| Formula | Symmetry | Case | Theory | IPA birefringence Δn(0) in the static limit |
|---|---|---|---|---|
| orthorhombic Ba2CdTe3 | No. 62 | gap: HSE06, wavelength: 589, thickness: 500 | r2SCAN+rVV10 with independent particles and HSE06's gap, at long wavelengths | 0.007 |